Calculated properties

| crystal | symmetry | system | theory | remark | result |
|---|---|---|---|---|---|
| orthorhombic BaF$_{2}$ | Pnma | $\mathrm{Sr_{Ba}}$ defect | r2SCAN with HSE06 band edges | further charges may be stable | E(+/0) - E$_{VBM}$ 1.77 eV; E$_{CBM}$ - E(+/0) 7.35 eV |
| Pb4Zr3TiO12 | I4mm | neutral O vacancy, site 8d at 0.24 0 0.82, O-rich | DFT-r2SCAN | Another defect let the crystal relax to a form that is 3 meV per atom lower, so the crystal is unstable at 0 K, and these numbers are for the undistorted form | energy of formation 5.0 eV |
| In$_{2}$AuNi | P-3m1 | (10-11) surface, outermost layer In, subsurface Au | DFT-r2SCAN | - | work function φ 4.1 eV |
| SmAg2Si2 | I4/mmm | (001) surface, ending in half a plane of Ag over Si | DFT-r2SCAN | - | γ$_{surf}$ 1.3 J m-2 |
| Ag2ZnSiS4 | Pmn21 | N on S's site, site 2a at 0 0.65 0.32, in the growth that favours it most | r2SCAN with HSE06 band edges | - | defect formation energy ΔH$_{D}$,q (q = +1, E$_{F}$ = E$_{V}$) 3.63 eV; defect formation energy ΔH$_{D}$,q (q = 0, E$_{F}$ = E$_{V}$) 2.71 eV; defect formation energy ΔH$_{D}$,q (q = -1, E$_{F}$ = E$_{V}$) 3.50 eV |
| Cu2ZnSiS4 | Pc | Cu vacancy, site 2a at 0 0.15 0, in the growth that favours it most | r2SCAN with HSE06 band edges | - | formation energy for E$_{F}$ in the middle of the band gap -0.38 eV |
| Ga$_{2}$Na$_{8}$O$_{7}$ | P2$_{1}$/c | $\mathrm{Ga_{i}}$ defect, under the most favorable growth conditions for the defect | r2SCAN with HSE06 band edges | - | defect formation energy ΔH$_{D}$,q (q = +3, E$_{F}$ = E$_{V}$) -5.39 eV; defect formation energy ΔH$_{D}$,q (q = +1, E$_{F}$ = E$_{V}$) -0.26 eV; defect formation energy ΔH$_{D}$,q (q = 0, E$_{F}$ = E$_{V}$) 3.64 eV |
| GaN | - | ($\mathrm{Zn_{Ga}}$ + $\mathrm{F_{N}}$) complex | DFT-r2SCAN | - | E$_{bind}$ for ($\mathrm{F_{N}}$–$\mathrm{Zn_{Ga}}$)$^{+}$ from $\mathrm{F_{N}}^{2+}$ + $\mathrm{Zn_{Ga}}^{-}$ (positive = bound) 1.52 eV; E$_{bind}$ for ($\mathrm{F_{N}}$–$\mathrm{Zn_{Ga}}$)$^{-}$ from $\mathrm{F_{N}}^{0}$ + $\mathrm{Zn_{Ga}}^{-}$ (positive = bound) 0.60 eV |